{"compound": "gaseous OsO2Cl", "system": "name: chlorodioxoosmium", "method": "binary-encounter-Bethe (BEB) theory on G0W0 levels//ωB97X-D3(BJ)", "remark": "not checked against measurements", "electron-impact ionization rate coefficient (Maxwellian electrons, kT = 2 eV) [m³/s]": 1.7e-16, "electron-impact ionization rate coefficient (Maxwellian electrons, kT = 3 eV) [m³/s]": 1.6e-15, "electron-impact ionization rate coefficient (Maxwellian electrons, kT = 5 eV) [m³/s]": 1.2e-14, "electron-impact ionization rate coefficient (Maxwellian electrons, kT = 10 eV) [m³/s]": 6.8e-14}
{"compound": "Mo₂C", "space_group": "Pbcn", "system": "diffusion of interstitial Cl, at the energy maximum along the 3D migration pathway, 4 Mo and 3 C around Cl, host C pushed off regular sites", "method": "r²SCAN", "remark": "rough, from a coarse k-mesh", "relaxation volume [Å³]": 22.1}
{"compound": "reactant complex of the gas-phase oxidative addition Ir(Me-amd)(CO)2 + CH3CH2I → Ir(Me-amd)(C2H5)I(CO)2", "system": "singlet; Me-amd: N,N'-dimethylacetamidinate", "method": "r2SCAN-D4//ωB97X-D3(BJ)", "remark": "not checked against measurements", "enthalpy at 298 K relative to the separated reactants [kJ/mol]": -25.1}
{"compound": "c-In₂O₃", "system": "Ru_In, charge +1, spin 1, on the In site with 6 O at a mean 2.18 Å, about Ci symmetry, nucleus: Ru with 6 O at 1.97 to 2.05 Å, part of the defect and with the most spin", "method": "PBEsol on HSE06 geometries", "net spin on the atom (in its Voronoi cell) [electrons]": 1.440}